Simulation summary

At the r2SCAN+rVV10 level, a single Fe atom adsorbed on Os(0001) shows a distance to the nearest Os atom (at its lowest site) of 2.45 Å, a height above the clean surface's outermost atom (at its lowest site) of 1.85 Å, a Bader charge (at its lowest site) of 0.47 e, a magnitude of its Hirshfeld spin moment (at its lowest site) of 3.33 μB and an energy in the hcp hollow less that in the fcc hollow of -0.174 eV.